Simulation summary

A Sc-on-Pt substitution in L1₂-ordered AgPt3 (on 1 of 24 sublattice sites) was studied in r2SCAN meta-GGA, where its cell length a equals 3.977 angstrom, its average nearest-neighbor distance at the 12-coordinate dopant site equals 2.802 angstrom and its relative change in volume per atom equals 0.625 %.

rhombohedral scandium indium gallium nitride Sc2InGaN4 [R3m] was studied in HSE06 hybrid DFT, where its calculated largest eigenvalue gap in the neighborhood of the Fermi level equals 2.131 eV and its calculated ε(lowest unoccupied) − ε(highest occupied) equals 2.131 eV.

Within PET-OMat-S (machine-learned potential), Ti3NbNi4 [I4mm] is found to have a formation energy from the elements of -0.30 eV atom⁻¹.

B2 AlGd [Pm-3m] was studied in r2SCAN+SOC, where its total magnetic moment per atom equals 3.57 Bohr magnetons per atom.

A neutral O interstitial defect in monoclinic Zn3Cd5S7Te [Cm] (relative to the pure elements, supercell of 32 atoms) was studied in MS1 (remark: doubtful: it includes the strain energy of another functional's geometry), where its ΔEf equals -0.38 eV.

Within r2SCAN meta-GGA, a Pd-on-Co substitution in cubic Zr-Co-Ni-Sn compound ZrCoNiSn [F-43m] (on 1 of 8 sublattice sites) (remark: doubtful: the cells may be in different spin or electronic states, so their differences needn't come from the stated change) is found to have a ΔE_sub of -3.09 eV.

Within DFT-LDA, the (11-20) facet of hexagonal Ga-Al compound GaAl5 [P-6m2] (slab thickness = 8.5 Å) (remark: doubtful: it includes the strain energy of another functional's geometry) is found to have an E_surf of 0.97 J/m².

Within TASK, the (110) facet of tetragonal SrGeN2 [I-42d] (slab thickness = 6.0 Å) is found to have an ionisation energy of 3.62 eV.

Within EAM (force field), FeCo2Pd2 [P-1] is found to have a mean atomic volume of 12.8 Å3/atom.

orthorhombic Sc4SbTe3 [Cmmm] was studied in mBEEF, where its average DOS within approximately ±0.4 eV of the Fermi level equals 0.679 states/eV per atom.

Within SevenNet-0 (machine-learned potential), the (11-20) facet of rhombohedral gold antimonide Au3Sb2 [R-3m] (slab thickness = 4.0 Å) is found to have an E_surf of 0.46 J/m².

The (100) facet of orthorhombic Mo-Ir-Al compound MoIrAl [Imma] (slab thickness = 13.7 Å) was studied in r2SCAN meta-GGA, where its average nearest-neighbor distance ⟨dNN⟩ equals 2.523 angstrom, its slab thickness d between the centres of the outermost atoms equals 12.15 angstrom and its minimum distance between any two atoms equals 2.454 angstrom.

A Hg-on-Al substitution in cubic Mn-Co-Al compound Mn2CoAl [F-43m] (on 1 of 8 sublattice sites) was studied in HSE06 hybrid DFT, where its calculated ε(lowest unoccupied) − ε(highest occupied) equals 0.000 eV.

A neutral Sn antisite on the Cu site in a sheet of copper tin bromide Cu2SnBr6 (simulation box of 36 atoms) was studied in DFT (PBEsol) (remark: doubtful), where its total spin magnetic moment of the cell equals 0.430 μ_B and its maximum local spin moment equals 0.030 μ_B.

orthorhombic manganese nickel cobalt boride MnNiCo6B4 [Amm2] was studied in MACE-MPA-0 (machine-learned potential), where its arithmetic mean of the Voigt and Reuss shear moduli equals 117.4 GPa, its VRH-averaged elastic modulus E equals 296.1 GPa, its highest phonon frequency at q = 0 for the cell used in the calculation equals 521.4 cm⁻¹, its mixing energy relative to MnCo3B2 and NiCo3B2 in the Fmm2 structure equals 2.338 meV atom⁻¹, its isotropic Poisson ratio (VRH) equals 0.260 and its speed of sound (longitudinal, polycrystalline) equals 6.665 km s⁻¹.

Within HSE06 hybrid DFT, an Ag-on-Ni substitution in α-NiK3O2 (on 1 of 4 sublattice sites) is found to have a calculated largest eigenvalue gap in the neighborhood of the Fermi level of 2.517 eV, a calculated ε(lowest unoccupied) − ε(highest occupied) of 2.517 eV and a maximum local spin moment of 0.944 μ_B.

Within PET-OMat-S+D3(BJ) (machine-learned potential), a neutral Hf vacancy (site 3 of 3) in a sheet of Hf2SSe3 (relative to the pure elements, supercell of 36 atoms) is found to have a ΔEf of 7.09 eV.

The (010) facet of orthorhombic cesium potassium carbide CsKC2 [Pnma] (slab thickness = 11.7 Å) was studied in r2SCAN+SOC, where its conduction band minimum below the vacuum level equals 0.45 eV.

hexagonal Hf6GeAs2 [P-62m] was studied in PET-OMat-S (machine-learned potential) (remark: without LO-TO splitting), where its top zone-centre optical mode equals 279 cm⁻¹.

rhombohedral Ag3K3SbAs [R3m] was studied in SevenNet-0+D3(BJ) (machine-learned potential), where its arithmetic mean of the Voigt and Reuss shear moduli equals 9.98 GPa, its VRH-averaged elastic modulus E equals 26.26 GPa, its mixing energy relative to K3Ag3Sb2 and K3Ag3As2 in the R-3m structure equals 3.163 meV atom⁻¹, its isotropic Poisson ratio (VRH) equals 0.316, its speed of sound (longitudinal, polycrystalline) equals 2.804 km s⁻¹ and its transverse wave speed cT in a polycrystalline solid equals 1.456 km s⁻¹.

The (010) facet of monoclinic HgCd3S3Se [Cm] (slab thickness = 6.3 Å) was studied in HSE06 hybrid DFT, where its E_surf equals 0.31 J/m².

Within r2SCAN+rVV10, the (11-20) facet of rhombohedral Zn3Mg2S4Te [R3m] (slab thickness = 5.9 Å) is found to have a calculated lowest direct bandgap of 2.764 eV.

Within r2SCAN+D3(BJ)-ATM, a Sn-on-Si substitution in ilmenite-type zinc metasilicate (with 7.14% tin) (remark: doubtful: the cell isn't fully relaxed) is found to have a calculated largest eigenvalue gap in the neighborhood of the Fermi level of 4.379 eV and a calculated ε(lowest unoccupied) − ε(highest occupied) of 4.379 eV.

A P-on-N substitution (site 2 of 2) in hexagonal Nb7C3N4 [P-6m2] (with 25% phosphorus) was studied in DFT-LDA, where its average DOS within approximately ±0.4 eV of the Fermi level equals 0.510 states/eV per atom.